Simulation summary

DFT (PBEsol) run on CrIrCo2(110) slab in Cmcm, 8.8 Å thick (remark: doubtful) finished: work function = 5.08 eV
r2SCAN meta-GGA run on MnBiO4 in I41/amd, (110) surface, 7.7 Å film finished: work function = 6.04 eV
vdW-DF2 run on Pb4CdS5(100) slab in Immm, 6.1 Å thick finished: work function = 4.91 eV
DFT-LDA run on CaTi2Ga4(100) slab in I4/mmm, 10.2 Å thick finished: work function = 4.61 eV
HSEsol run on Ir2Pt, film with its surfaces parallel to the (010) planes, ~12 Å thick finished: work function = 5.89 eV
r2SCAN+D3(BJ)-ATM run on Zr2NbSi2(101) slab in P4/mbm, 11.4 Å thick finished: work function = 3.61 eV
r2SCAN meta-GGA run on AuBi2As, film with its surfaces parallel to the (11-20) planes, around 10 Å in thickness, indices relative to the ordered structure's axes, outermost Au exchanged for Ag finished: work function = 4.24 eV
HSE06+D3(BJ) run on ScHfTe4 in P2/m, isolated sheet, N = 2 layers finished: work function = 5.77 eV